First-principles data

K$_{3}$SbO$_{4}$ (P$\bar{4}$3n, cubic) by PBEsol (remark: doubtful) → reciprocal of the direction-averaged inverse hole effective mass 7.195 m_e
Tl$_{2}$MnSiS$_{4}$ (I$\bar{4}$2m, tetragonal) by PBEsol (remark: doubtful) → reciprocal of the direction-averaged inverse hole effective mass 1.930 m_e
Ge4H11NO2Te (Pmn21) by r²SCAN+D3(BJ) → reciprocal of the direction-averaged inverse hole effective mass 2.362 m_e
MgLa$_{2}$GeO$_{6}$ (R$\bar{3}$, rhombohedral), -3% equibiaxial strain in (0001), other strain components zero by HSE06 (remark: doubtful) → reciprocal of the direction-averaged inverse hole effective mass 1.632 m_e
W$_{4}$SeTe$_{7}$ (P3m1, trigonal) by rev-vdW-DF2 → reciprocal of the direction-averaged inverse hole effective mass 1.343 m_e
Li2MgZnF6 (P4/mmm) by r²SCAN+D3(BJ) (remark: doubtful) → reciprocal of the direction-averaged inverse hole effective mass 1.131 m_e
CaS2O5 (C2/c), on the lattice of CaSe2O5 by PBEsol → reciprocal of the direction-averaged inverse hole effective mass 4.122 m_e
SrBi$_{2}$O$_{4}$ (C2/m, monoclinic), at p = 3 GPa by LDA (remark: doubtful) → reciprocal of the direction-averaged inverse hole effective mass 1.553 m_e
LiTlO (Pmmn) by AM05 (remark: doubtful) → reciprocal of the direction-averaged inverse hole effective mass 0.577 m_e
Mg$_{2}$SiS$_{4}$ (P$\bar{3}$m1, trigonal) by r²SCAN → reciprocal of the direction-averaged inverse hole effective mass 2.416 m_e, modulus of rigidity (Hill average) 30.10 GPa, aggregate Young's modulus Y (VRH) 77.08 GPa, elastic constant C$_{11}$ 85.77 GPa, elastic constant C$_{12}$ 41.88 GPa
S (Cmcm, orthorhombic), at p = 4.5 GPa by vdW-DF2 (remark: doubtful) → reciprocal of the direction-averaged inverse hole effective mass 0.446 m_e
Li$_{3}$AuS$_{2}$ (R32, rhombohedral) by PBEsol (remark: doubtful) → reciprocal of the direction-averaged inverse hole effective mass 2.731 m_e
keatite (SiO$_{2}$) (P4$_{3}$2$_{1}$2, tetragonal), [110] axis strained uniaxially by -4.5% by r²SCAN → reciprocal of the direction-averaged inverse hole effective mass 2.666 m_e
C$_{4}$H$_{3}$F$_{2}$N (Pbca, orthorhombic) by LDA (remark: doubtful) → reciprocal of the direction-averaged inverse hole effective mass 2.502 m_e
Ruddlesden–Popper K3Cd2F7 (I4/mmm) by TM (remark: doubtful) → reciprocal of the direction-averaged inverse hole effective mass 1.331 m_e
Sr$_{2}$YBiO$_{2}$Te$_{3}$ (Cm, monoclinic) by r²SCAN+rVV10 → reciprocal of the direction-averaged inverse hole effective mass 0.575 m_e